Simulation summary

Q: What does transition-state theory on ωB97M-V//r2SCAN+rVV10 give for the reaction [C4H9S]* + ZrCl4 → Cl* + [C4H9S]ZrCl3 at a full inhibitor layer of butanethiol (bound by BuSH + OH* → C4H9S* + H2O; 3.3 per nm²), less one molecule per cell, on a-HfO2 with an OH site density of 6.7 sites/nm² (10 Pa gas pressure, 1.19 nm² cell) (remark: not checked against measurements; from a constrained structure, not a true saddle; one patch of a glass that a learned potential made; with estimated vibrations)?
A: The log k (base 10, k in s⁻¹) for the surface reaction from the adsorbed state at 250 °C is 7.6.

Task: estimate the transition-state theory on rev-vdW-DF2//r2SCAN+rVV10 result for the reaction [C4H7O2]* + Ru(EtCp)2 → EtCp* + [C4H7O2]Ru(EtCp)* (Ru(EtCp)2 = bis(ethylcyclopentadienyl)ruthenium) at a full inhibitor layer of butanoic acid (bound by nPrCOOH → C4H7O2* + ½ H2; 5.6 per nm²), less one molecule per cell, on bare TiN(100) surface (10 Pa gas pressure, 1.78 nm² cell) (remark: not checked against measurements; a lower path may exist; from a constrained structure, not a true saddle; the final products' energy is unknown; with estimated vibrations).
Answer: log10 of the net rate per site in s⁻¹ at 150 °C, ignoring competing reactions -64.0, log10 of the net rate per site in s⁻¹ at 250 °C, ignoring competing reactions -52.0 and log10 of the net rate per site in s⁻¹ at 350 °C, ignoring competing reactions -43.7

Task: estimate the transition-state theory on optB88-vdW//r2SCAN+rVV10 result for dimethylbis(methylcyclopentadienyl)hafnium adsorbed on a full inhibitor layer of aniline (bound by aniline → C6H6N* + ½ H2; 5.4 per nm²), less one molecule per cell, on pristine Cu(111) (10 Pa gas pressure, 1.48 nm² cell) (remark: not checked against measurements; with estimated vibrations).
Answer: log10(θ) at adsorption-desorption equilibrium for the intact molecule, 250 °C, reactions ignored -6.9

Q: What does r2SCAN+rVV10 give for HfCl4 adsorbed on a full inhibitor layer of (dimethylamino)trimethylsilane (bound by SiMe3(NMe2) → SiC3H9* + C2H6N*; 1.2 per nm²) on tungsten (110) surface with an ordered (2×1) oxygen adlayer in three-fold hollows at half-monolayer coverage (1.70 nm² of surface per supercell)?
A: The closest Hf···W contact, Hf of the molecule to W of the surface is 3.17 Å, the closest Hf···O contact, Hf of the molecule to O of the surface is 2.11 Å, the vertical position of the precursor's Hf atom relative to the topmost non-hydrogen atom of the unperturbed layer, positive above is -1.0 Å and the q_Bader of the adsorbed molecule is -0.10 e.

Task: estimate the rev-vdW-DF2//r2SCAN+rVV10 result for tricarbonyl(trimethylenemethane)ruthenium adsorbed on a full inhibitor layer of (dimethylamino)trimethylsilane (bound by SiMe3(NMe2) + H* → SiC3H9* + C2H7N; 2.5 per nm²), less one molecule per cell, on hydroxylated α-cristobalite SiO2(101) (4.9 single silanols/nm²) (1.63 nm² of surface per supercell) (remark: not checked against measurements).
Answer: energy of molecular adsorption, with negative values meaning bound -0.63 eV

Task: estimate the transition-state theory on rev-vdW-DF2//r2SCAN+rVV10 result for the reaction HfCl4 → HfCl3* + Cl* at a full inhibitor layer of acetone (bound by acetone → C3H5O* + ½ H2; 4.4 per nm²), less one molecule per cell, on pristine Ru(0001) (10 Pa gas pressure, 1.57 nm² cell) (remark: not checked against measurements; from a constrained structure, not a true saddle; the inhibitors move aside, over an unknown barrier; with estimated vibrations).
Answer: log10 kr (reverse reaction, kr in s⁻¹) at 250 °C 11.1 and base-10 logarithm of the per-site forward rate in s⁻¹ at 250 °C, assuming no reverse reaction 4.1